Q: What does DFT-r2SCAN give for Pd2GdBaP2 (space group P6_3/mmc)?
A: The crystal density is 7.23 g/cc, the E_hull (compound itself excluded from the hull) is 3 meV atom⁻¹, the E_coh per atom is 4.73 eV per atom and the DOS at the Fermi level is 0.26 per eV per atom.

Task: estimate the DFT-PBEsol result for B1 ThSe.
Answer: crystal density 10.20 g/cc, E_hull (compound itself excluded from the hull) -92 meV atom⁻¹ and DOS at the Fermi level 0.74 per eV per atom
In experiments on it, the density is 10.18 g/cm³ (NaCl type, X-ray density, X-ray diffraction).

Task: estimate the r2SCAN+U result for Fe2Cs3F9 (space group P6_3/mmc).
Answer: crystal density 4.40 g/cc and E_hull (compound itself excluded from the hull) 0 meV atom⁻¹

Task: estimate the r2SCAN+rVV10 result for CuC6N2H16Br4 (space group P-1).
Answer: crystal density 2.51 g/cc, E_hull (compound itself excluded from the hull) 77 meV atom⁻¹ and E_coh per atom 3.86 eV per atom